Task: estimate the r2SCAN and r2SCAN+rVV10 result for Mo$_{2}$SSe$_{3}$ [#156] (remark: signs depend on the cell's orientation).
Answer: Pockels coefficient (r33) 2.54 pm/V, Pockels coefficient (r22) 0.09 pm/V, Pockels coefficient (r51) 0.07 pm/V and Pockels coefficient (r13) 0.05 pm/V

Task: estimate the r2SCAN+SOC result for As$_{4}$HgIn$_{4}$Se [#160] (remark: The undoped crystal's own electrons and holes change the coefficient by 10 μV/K or more up to 10¹⁹ per cm³ at 300 K, up to 10¹⁹ at 600 K and up to 10²⁰ at 900 K, and the second set's often at heavier doping and lower temperature too. Those values, of which some even have their sign reversed, hang on the gap, and on giving electrons and holes the same relaxation time. r2SCAN usually makes a gap too narrow. HSE06 gives these bands a gap of 0.21 eV).
Answer: undoped carriers of each sign (300 K) 4.2e+17 per cm³, undoped carriers of each sign (600 K) 1.9e+18 per cm³ and undoped carriers of each sign (900 K) 5e+18 per cm³